[Ni(OH)2(H2O)4]+ (solvent: water), octahedral, one unpaired electron by ωB97M-V/SMD//B3LYP-D4 with no outer waters => HOMO energy level (E_HOMO) -10.582 eV, E_LUMO (possibly a diffuse state) -2.030 eV, ΔG_solv (implicit solvent) -333.4 kJ mol⁻¹, dipole moment relative to the centre of mass 4.69 D
[ZnCl4]²⁻(aq), tetrahedral coordination, spin singlet by ωB97M-V/SMD//B3LYP-D4 with no outer waters => HOMO energy level (E_HOMO) -9.579 eV, E_LUMO (possibly a diffuse state) 1.013 eV, ΔG_solv (implicit solvent) -703.6 kJ mol⁻¹, dipole moment relative to the centre of mass 0.01 D
aqueous [Ir(NO3)(H2O)5]²⁺, octahedral, singlet, ligand bound by 1 O; ligand, in any protonation state: nitrate by ωB97M-V/SMD//B3LYP-D4 with no outer waters => HOMO energy level (E_HOMO) -10.445 eV, E_LUMO (possibly a diffuse state) 0.282 eV, ΔG_solv (implicit solvent) -1081.4 kJ mol⁻¹, dipole moment relative to the centre of mass 21.46 D
[RuOF4(OH)]− in water, singlet octahedral complex by ωB97M-V/SMD//B3LYP-D4 with no outer waters => HOMO energy level (E_HOMO) -11.048 eV, E_LUMO (possibly a diffuse state) -2.791 eV, ΔG_solv (implicit solvent) -246.3 kJ mol⁻¹, dipole moment relative to the centre of mass 6.36 D
[Sb(NO3)(OH)2(H2O)2] in water, distorted square pyramidal, singlet, ligand bound by 1 O; ligand, in any protonation state: nitrate by ωB97M-V/SMD//B3LYP-D4 with no outer waters => HOMO energy level (E_HOMO) -10.183 eV, E_LUMO (possibly a diffuse state) 0.616 eV, ΔG_solv (implicit solvent) -153.2 kJ mol⁻¹, magnitude of the dipole moment 16.30 D
dication [Ga(C2H4NO2)(H2O)4]²⁺ in water, octahedral, singlet, ligand bound by 1 O on N and 1 carbonyl O, protonated at amide N; ligand, in any protonation state: acetohydroxamate by ωB97M-V/SMD//B3LYP-D4 with no outer waters => HOMO energy level (E_HOMO) -9.546 eV, E_LUMO (possibly a diffuse state) 0.237 eV, ΔG_solv (implicit solvent) -937.5 kJ mol⁻¹, dipole moment relative to the centre of mass 11.14 D
dication [Zn(N2H4)(H2O)5]²⁺ in water, octahedral, singlet, ligand bound by 1 amine N; ligand, in any protonation state: hydrazine by ωB97M-V/SMD//B3LYP-D4 with no outer waters => HOMO energy level (E_HOMO) -10.352 eV, E_LUMO (possibly a diffuse state) 0.412 eV, ΔG_solv (implicit solvent) -872.9 kJ mol⁻¹, dipole moment relative to the centre of mass 5.05 D
aqueous [GaCl3(H2O)], tetrahedral, singlet by ωB97M-V/SMD//B3LYP-D4 with no outer waters => HOMO energy level (E_HOMO) -10.999 eV, E_LUMO (possibly a diffuse state) 0.235 eV, ΔG_solv (implicit solvent) -87.0 kJ mol⁻¹, magnitude of the dipole moment 8.43 D
aqueous [Pb(C2H3O2)(H2O)3]⁺, roughly square pyramidal, singlet, ligand bound by 2 carboxyl O; ligand, in any protonation state: acetate by ωB97M-V/SMD//B3LYP-D4 with no outer waters => HOMO energy level (E_HOMO) -10.162 eV, E_LUMO (possibly a diffuse state) 0.586 eV, ΔG_solv (implicit solvent) -345.3 kJ mol⁻¹, dipole moment relative to the centre of mass 10.10 D
aqueous [Sn(NH3)(H2O)5]²⁺, distorted pentagonal pyramidal, singlet by ωB97M-V/SMD//B3LYP-D4 with no outer waters => HOMO energy level (E_HOMO) -9.780 eV, E_LUMO (possibly a diffuse state) 0.527 eV, ΔG_solv (implicit solvent) -870.4 kJ mol⁻¹, dipole moment relative to the centre of mass 4.89 D
[NbF5(OH)]− in water, singlet octahedral complex by ωB97M-V/SMD//B3LYP-D4 with no outer waters => HOMO energy level (E_HOMO) -12.119 eV, E_LUMO (possibly a diffuse state) 0.247 eV, ΔG_solv (implicit solvent) -233.7 kJ mol⁻¹, dipole moment relative to the centre of mass 5.73 D
[Mg(HO2)(H2O)5]+ (solvent: water), octahedral, singlet, ligand bound by 1 O, protonated at O; ligand, in any protonation state: peroxide by ωB97M-V/SMD//B3LYP-D4 with no outer waters => HOMO energy level (E_HOMO) -9.200 eV, E_LUMO (possibly a diffuse state) 0.483 eV, ΔG_solv (implicit solvent) -356.3 kJ mol⁻¹, dipole moment relative to the centre of mass 8.72 D
dication [Ga(C2H3N3)(OH)(H2O)4]²⁺ in water, octahedral, singlet, ligand bound by 1 ring N, protonated at ring N; ligand, in any protonation state: 1,2,3-triazole by ωB97M-V/SMD//B3LYP-D4 with no outer waters => HOMO energy level (E_HOMO) -10.598 eV, E_LUMO (possibly a diffuse state) 0.286 eV, ΔG_solv (implicit solvent) -879.5 kJ mol⁻¹, dipole moment relative to the centre of mass 7.99 D
aqueous [Mn(OH)2(H2O)3], distorted trigonal bipyramidal, sextet by ωB97M-V/SMD//B3LYP-D4 with no outer waters => HOMO energy level (E_HOMO) -8.433 eV, E_LUMO (possibly a diffuse state) 0.560 eV, ΔG_solv (implicit solvent) -178.7 kJ mol⁻¹, magnitude of the dipole moment 5.99 D
[MoO3(C6H4NO2)(H2O)]− in water, distorted octahedral, singlet, ligand bound by 1 carboxyl O and 1 ring N; ligand, in any protonation state: picolinate by ωB97M-V/SMD//B3LYP-D4 with no outer waters => HOMO energy level (E_HOMO) -10.007 eV, E_LUMO (possibly a diffuse state) 0.048 eV, ΔG_solv (implicit solvent) -334.4 kJ mol⁻¹, dipole moment relative to the centre of mass 15.59 D
aqueous [RuF(H2O)5]³⁺, octahedral, triplet by ωB97M-V/SMD//B3LYP-D4 with no outer waters => HOMO energy level (E_HOMO) -12.676 eV, E_LUMO (possibly a diffuse state) -3.456 eV, ΔG_solv (implicit solvent) -2167.9 kJ mol⁻¹, dipole moment relative to the centre of mass 14.68 D
aqueous-phase C3H5O3⁻, singlet, protonated at alcohol O; ligand, in any protonation state: L-lactate by ωB97M-V/SMD//B3LYP-D4 with no outer waters => HOMO energy level (E_HOMO) -9.584 eV, E_LUMO (possibly a diffuse state) 1.134 eV, ΔG_solv (implicit solvent) -272.2 kJ mol⁻¹, dipole moment relative to the centre of mass 5.83 D
aqueous [CoF(OH)(H2O)4], octahedral, quartet by ωB97M-V/SMD//B3LYP-D4 with no outer waters => HOMO energy level (E_HOMO) -9.133 eV, E_LUMO (possibly a diffuse state) 0.582 eV, ΔG_solv (implicit solvent) -173.5 kJ mol⁻¹, magnitude of the dipole moment 5.31 D
aqueous [Sb(OH)6]⁻, octahedral, singlet by ωB97M-V/SMD//B3LYP-D4 with no outer waters => HOMO energy level (E_HOMO) -10.612 eV, E_LUMO (possibly a diffuse state) 0.404 eV, ΔG_solv (implicit solvent) -309.4 kJ mol⁻¹, dipole moment relative to the centre of mass 3.66 D
aqueous [Ru(C3H2O4)2(H2O)2]⁻, octahedral, doublet, ligand bound by 4 carboxyl O; ligand, in any protonation state: malonate by ωB97M-V/SMD//B3LYP-D4 with no outer waters => HOMO energy level (E_HOMO) -9.010 eV, E_LUMO (possibly a diffuse state) -0.714 eV, ΔG_solv (implicit solvent) -356.8 kJ mol⁻¹, dipole moment relative to the centre of mass 14.82 D
dication [La(H3SiO4)(H2O)7]²⁺ in water, square antiprismatic, singlet, ligand bound by 1 O, protonated at O ×3; ligand, in any protonation state: silicate by ωB97M-V/SMD//B3LYP-D4 with no outer waters => HOMO energy level (E_HOMO) -10.718 eV, E_LUMO (possibly a diffuse state) 0.246 eV, ΔG_solv (implicit solvent) -955.4 kJ mol⁻¹, dipole moment relative to the centre of mass 18.35 D
[NbO(H2PO4)(OH)2(H2O)2] in water, distorted octahedral, singlet, ligand bound by 1 phosphoryl O, protonated at phosphoryl O ×2; ligand, in any protonation state: phosphate by ωB97M-V/SMD//B3LYP-D4 with no outer waters => HOMO energy level (E_HOMO) -11.018 eV, E_LUMO (possibly a diffuse state) 0.534 eV, ΔG_solv (implicit solvent) -220.0 kJ mol⁻¹, magnitude of the dipole moment 17.43 D
[Al(H2O)6]³⁺ in aqueous solution, singlet octahedral complex by ωB97M-V/SMD//B3LYP-D4 with no outer waters => HOMO energy level (E_HOMO) -13.354 eV, E_LUMO (possibly a diffuse state) 0.156 eV, ΔG_solv (implicit solvent) -1971.8 kJ mol⁻¹, dipole moment relative to the centre of mass 2.11 D
[YF3(H2O)4] in water, capped octahedral, singlet by ωB97M-V/SMD//B3LYP-D4 with no outer waters => HOMO energy level (E_HOMO) -11.724 eV, E_LUMO (possibly a diffuse state) 0.502 eV, ΔG_solv (implicit solvent) -216.8 kJ mol⁻¹, magnitude of the dipole moment 9.61 D
[TaO(OH)3(H2O)2] in water, six-coordinate, distorted octahedral, singlet spin state by ωB97M-V/SMD//B3LYP-D4 with no outer waters => HOMO energy level (E_HOMO) -10.552 eV, E_LUMO (possibly a diffuse state) 0.612 eV, ΔG_solv (implicit solvent) -246.6 kJ mol⁻¹, magnitude of the dipole moment 18.75 D
[Al(OH)4]− in water, tetrahedral coordination, spin singlet by ωB97M-V/SMD//B3LYP-D4 with no outer waters => HOMO energy level (E_HOMO) -10.343 eV, E_LUMO (possibly a diffuse state) 0.664 eV, ΔG_solv (implicit solvent) -310.9 kJ mol⁻¹, dipole moment relative to the centre of mass 5.08 D
aqueous [Zr(O2)(OH)2(H2O)2], roughly trigonal prismatic, singlet, ligand bound by 2 O; ligand, in any protonation state: peroxide by ωB97M-V/SMD//B3LYP-D4 with no outer waters => HOMO energy level (E_HOMO) -9.027 eV, E_LUMO (possibly a diffuse state) 0.571 eV, ΔG_solv (implicit solvent) -215.8 kJ mol⁻¹, magnitude of the dipole moment 15.88 D
[Ru(NH3)4(H2O)2]³⁺ in aqueous solution, octahedral, one unpaired electron by ωB97M-V/SMD//B3LYP-D4 with no outer waters => HOMO energy level (E_HOMO) -10.234 eV, E_LUMO (possibly a diffuse state) -1.481 eV, ΔG_solv (implicit solvent) -1845.9 kJ mol⁻¹, dipole moment relative to the centre of mass 2.22 D
aqueous C2H5O7P2³⁻, singlet, closed by a hydrogen bond from an acidic OH to another of its oxygens, protonated at alcohol O and phosphoryl O; ligand, in any protonation state: 1-hydroxyethane-1,1-diphosphonate by ωB97M-V/SMD//B3LYP-D4 with no outer waters => HOMO energy level (E_HOMO) -8.967 eV, E_LUMO (possibly a diffuse state) 1.136 eV, ΔG_solv (implicit solvent) -1760.9 kJ mol⁻¹, dipole moment relative to the centre of mass 5.48 D
aqueous [Co(NH3)4(H2O)2]³⁺, octahedral, singlet by ωB97M-V/SMD//B3LYP-D4 with no outer waters => HOMO energy level (E_HOMO) -12.530 eV, E_LUMO (possibly a diffuse state) -0.466 eV, ΔG_solv (implicit solvent) -1903.4 kJ mol⁻¹, dipole moment relative to the centre of mass 3.52 D